First-principles data

| crystal | space group | theory | average Al-site bond length (6 nearest neighbors) [Å] |
|---|---|---|---|
| monoclinic AlTa₃C₄ | #12 | r2SCAN meta-GGA | 2.180 |